Calculated properties

Compound, Symmetry, System, Theory, Remark, Result
V6IrNi, No. 200, "Fe_Ir, 1 out of 4", r²SCAN, -, substitution energy 1.83 eV
θ-TaN, No. 187, "Ba_Ta, 1 out of 18", r²SCAN, -, average DOS within approximately ±0.4 eV of the Fermi level 0.185 states/eV per atom
ordered Mg0.5Cd0.5S, No. 26, "(010) facet, 14.1 Å thick film", HISS+SOC, -, theoretical direct band gap 3.776 eV
CaLaAgSe3, P21/m, "neutral Ag vacancy, 24-atom cell", HSE06, -, theoretical maximum gap around the Fermi energy 1.408 eV; theoretical occupied-unoccupied gap 0.000 eV
Tl2Au4S3, No. 59, "neutral V_Tl, 36 atoms per supercell, pure elements as reference", HSE06, doubtful: it includes the strain energy of another functional's geometry, E_form 1.74 eV
WAlO4, Cmmm, -, optB86b-vdW, -, average DOS within approximately ±0.2 eV of the Fermi level 0.207 states/eV per atom
EuZnAl3, No. 22, -, HSE06, -, theoretical electronic band gap 0.00 eV
SrMoGeO5, No. 15, "neutral H_i, supercell of 32 atoms", LDA, "doubtful: the moment doesn't fit the electron count, so bands are partly filled on this k-mesh", theoretical occupied-unoccupied gap 0.000 eV